Computed values

Formula  Theory  Remark  Result
YAlO₃ (100)/RuIn₃ (101) stack  r²SCAN+rVV10  -  work of interfacial separation 0.99 J/m2; smallest cross-interface atomic separation 2.14 angstrom; interface dipole Δ -0.94 eV
Na₃PaF₈ (001)/ZnO (11-20) junction  r²SCAN+rVV10 with HSE06 band edges  -  valence-band edge of the film above that of the substrate -3.06 eV; conduction-band edge of the film above that of the substrate 0.73 eV
TiN on F-terminated diamond(110)  r²SCAN with HSE06 band edges  this method failed its lab check  Schottky barrier Φ_n 0.25 eV; Schottky barrier Φ_p 5.04 eV
I-42d CuInTe2(110) on I-42d ZnSnSb2(110)  r²SCAN+rVV10  -  work of separation (WoS) 1.10 J/m2; min. cross-interface atomic distance 2.53 angstrom; interface dipole Δ -0.01 eV
Er3Si5 on GaAs(110)  DFT (r2SCAN)  -  interfacial energy γ 0.04 J/m2
NiSi on 4H-SiC(000-1)  r²SCAN with HSE06 band edges  this method failed its lab check  Schottky barrier Φ_n 1.82 eV; Schottky barrier Φ_p 1.32 eV
CeO₂ (110)/GaP (110) junction  r²SCAN+rVV10 with HSE06 band edges  -  valence-band edge of the film above that of the substrate -2.58 eV; conduction-band edge of the film above that of the substrate -1.32 eV
Zn₀.₈Ta₀.₂O₁.₃ in contact with Si  dielectric-dependent PBE0  a learned potential made the glass; this method failed its lab check  calculated band-gap energy of the gate insulator 4.265 eV
Te (10-10)/hexagonal BN (0001) junction  r²SCAN+rVV10 with HSE06 band edges  -  valence-band edge of the film above that of the substrate 2.14 eV; conduction-band edge of the film above that of the substrate -2.97 eV
ZrSe₃ (001)/CdP₂ (100) junction  r²SCAN+rVV10 with HSE06 band edges  -  valence-band edge of the film above that of the substrate -0.57 eV; conduction-band edge of the film above that of the substrate -1.74 eV
AuSn (0001)/Te (10-10)  r²SCAN+rVV10 with HSE06 band edges  this method failed a lab check: a barrier's change between two metals on one substrate  Schottky barrier Φ_n 0.29 eV; Schottky barrier Φ_p 0.13 eV
P41212 Ti5Si4(100) on P63mc InN(10-10)  r²SCAN+rVV10  this method failed a lab check: work of separation  work of interfacial separation 3.13 J/m2
SrHf₀.₇₅Sn₀.₂₅O₃/PbHfO₃ (substrate: PbHfO₃(001))  a dielectric-dependent hybrid with spin–orbit coupling  -  valence-band edge of the first layer above that of the second layer -1.307 eV; calculated band gap E_g of the first layer 6.537 eV; calculated band gap E_g of the second layer 3.484 eV
crystalline V3Al on amorphous HfO2 with 7 O/nm² between them  r²SCAN with HSE06 band edges  a learned potential made the glass; doubtful  Schottky barrier Φ_p 4.016 eV
Tm₀.₉Hf₀.₁O₁.₅₅ in contact with 4H-SiC  r²SCAN with hybrid band edges  a learned potential made the glass; 4f levels left out  VBO (barrier for holes from the semiconductor into the insulator) 2.547 eV
F-43m GaN(110) on R-3c LaAlO3(10-14)  r²SCAN+rVV10 with HSE06 band edges  -  valence-band edge of the film above that of the substrate 1.80 eV; conduction-band edge of the film above that of the substrate -0.44 eV
crystalline Ti₃AlN₄/HfSiO₄, with 7 interfacial O atoms per nm²  DFT (r2SCAN)  a learned potential made the glass  workfunction of the detached gate metal 5.718 eV
Pb₂ZrTiO₆ (110) [perovskite (100)]/ZnGa₂O₄ (100) junction  r²SCAN+rVV10 with HSE06 band edges  -  valence-band edge of the film above that of the substrate 1.98 eV
P-4m2 InGaAs2(100) [zincblende (110)] on R3m GeTe(11-20)  r²SCAN+rVV10  -  work of interfacial separation 0.62 J/m2; smallest cross-interface atomic separation 2.47 angstrom; interface dipole Δ -0.09 eV
Ga₂AsP (100) [zincblende (110)]/AlP (110) stack  r²SCAN+rVV10  -  work of separation (WoS) 2.22 J/m2; min. cross-interface atomic distance 2.35 angstrom; interface dipole Δ 0.12 eV
film of Rh (001) on LaScO₃ (001)  r²SCAN+rVV10 with HSE06 band edges  -  Schottky barrier Φ_n 2.72 eV
ScAs (100)/AgInSe₂ (103) stack  r²SCAN+rVV10  this method failed a lab check: work of separation  work of interfacial separation 0.65 J/m2
ReSi/AlGaAs₂ (001) Schottky contact  DFT (r2SCAN)  -  interfacial energy γ 1.67 J/m2
BAs (110)/Mg₂SiO₄ (010) junction  r²SCAN+rVV10 with HSE06 band edges  -  valence-band edge of the film above that of the substrate 3.87 eV; conduction-band edge of the film above that of the substrate -1.16 eV
La₂Si₂O₇ (011)/LaScO₃ (100) junction  r²SCAN+rVV10 with HSE06 band edges  -  valence-band edge of the film above that of the substrate -0.81 eV; conduction-band edge of the film above that of the substrate 0.30 eV
La₅Si₃/Si (111) Schottky contact, with As segregation  r²SCAN with HSE06 band edges  this method failed its lab check  Schottky barrier Φ_n 0.40 eV; Schottky barrier Φ_p 0.72 eV
ZnSnAs₂ (110)/ZnSnP₂ (110) junction  r²SCAN+rVV10 with dielectric-dependent hybrid r²SCAN band edges  not checked against measurements  valence-band edge of the film above that of the substrate 0.45 eV; conduction-band edge of the film above that of the substrate -0.71 eV
BaSi₆/InP (100) Schottky contact  r²SCAN with HSE06 band edges  this method failed its lab check  Schottky barrier Φ_n 0.36 eV; Schottky barrier Φ_p 0.98 eV
In₀.₆₈₇₅Al₀.₁₂₅Ga₀.₁₈₇₅P/InGaAs (In content 62.5%) (substrate: InP(001))  HSE06 with spin–orbit coupling  -  conduction-band edge of the second layer above that of the first layer -0.593 eV; valence-band edge of the first layer above that of the second layer -0.421 eV; calculated band gap E_g of the first layer 1.550 eV; calculated band gap E_g of the second layer 0.536 eV
Ba₅Sb₄ (001)/GaO₂H (100) stack  r²SCAN+rVV10  -  work of interfacial separation 0.54 J/m2; smallest cross-interface atomic separation 2.70 angstrom; interface dipole Δ -1.40 eV
Pt(111) on CaCO3(10−14) (calcite structure)  r²SCAN+rVV10 with HSE06 band edges  -  Schottky barrier Φ_n 4.42 eV
ScSi/InAlP₂ (001) Schottky contact  r²SCAN with HSE06 band edges  this method failed a lab check: a barrier's change between two contacts on one III–V crystal; this method failed a lab check: a barrier's change between two nitrides or other such compounds on Si or Ge  Schottky barrier Φ_n 0.87 eV; Schottky barrier Φ_p 1.36 eV